| Compound | System | Method | Remark | Result |
|---|---|---|---|---|
| Ru(C6H6)(tmm) adsorbed on Ru(0001) precovered with 12.6 O per nm² | 1.59 nm² cell, tmm: trimethylenemethane | RPBE//rev-vdW-DF2 | the same calculation in rev-vdW-DF2 missed its lab check on clean surfaces; includes a transfer of charge that depends on the cell, and is probably overstated | surface binding energy of the adsorbate, E_b (negative if bound) 0.06 eV |
| WCl6 on the (0001) face of low-quartz SiO2 bearing 9.7 geminal silanol groups per nm² | coverage 0.70 × 10¹⁴ cm⁻², molecular state | RPBE-D3//r2SCAN+rVV10 | the same calculation in r2SCAN+rVV10 missed its lab check | adsorption energy, negative when adsorption is favourable -0.40 eV |
| C2H4 precursor or reactant on a fluorinated α-Al2O3(0001) surface with 15.3 bridging fluorine atoms per nm² | coverage 0.73 × 10¹⁴ cm⁻², molecular state | ωB97M-V//r2SCAN+rVV10 | not checked against measurements | adsorption energy, negative when adsorption is favourable -0.19 eV |
| SiF4 adsorbed on Si-terminated NiSi2(111) | - | rev-vdW-DF2 | this method missed its lab check | surface binding energy of the adsorbate, E_b (negative if bound) -0.20 eV; formation energy taking HF(g), SiH4(g) and H2(g) as reference states -5.35 eV |
| adsorbed MoOCl3 on Si-terminated tetragonal MoSi2(112) | - | optB88-vdW//rev-vdW-DF2 | the same calculation in rev-vdW-DF2 missed its lab check; some starts fell apart, so it may be short-lived | surface binding energy of the adsorbate, E_b (negative if bound) -3.08 eV; formation energy referenced to solid Mo and gas-phase HCl, H2O and H2 -3.83 eV |
| H2O on the hydroxylated (001) facet of monoclinic-phase ZrO2 bearing 7.5 bridging OH nm⁻² | coverage 0.93 × 10¹⁴ cm⁻², molecular state | HSE06-D3//r2SCAN+rVV10 | not checked against measurements | adsorption energy, negative when adsorption is favourable -0.82 eV |
| PF3* on I-precovered Rh(111), 4.0 I nm⁻² | 1.01 nm² surface supercell | optB88-vdW//rev-vdW-DF2 | the same calculation in rev-vdW-DF2 missed its lab check on clean surfaces | surface binding energy of the adsorbate, E_b (negative if bound) -1.74 eV; change in adsorption energy relative to the clean surface (positive = weaker binding) 0.07 eV |
| WF6 on a distorted clean cubic TaN(100) surface | coverage 0.65 × 10¹⁴ cm⁻², molecular state | RPA@PBEsol//r2SCAN+rVV10 | not checked against measurements; the RPA's k-mesh may be too coarse; the thin slab distorts; the surface is metastable, as it has a lower form; a bond of the surface opens | adsorption energy, negative when adsorption is favourable -4.05 eV |